Simulation summary

At the r2SCAN level, the 12 non-hydroxyl O atoms (those within 4 Å of the defect) at interstitial H (charge +1; as a hydroxyl; nearest metals Zn at 2.5 Å, Zn at 2.5 Å, In at 2.8 Å, In at 2.8 Å and Ga at 2.9 Å) in reduced-density amorphous InGaZnO$_{4}$ (ρ = 5.24 g cm⁻³) (remark: not checked against measurements; a learned potential made the glass; includes a lasting rearrangement of the glass; without the cell's charged background, about 0.2 eV higher per unit of positive charge) shows a mean initial-state O 1s binding-energy shift (relative to the same atoms without the defect) of 0.04 eV.